Simulation summary

| Compound | Symmetry | Theory | Mean distance from the Ag site to its 11 nearest neighbours [Å] |
|---|---|---|---|
| Ag2HfCl2Br4 | C2/m | r²SCAN | 3.533 |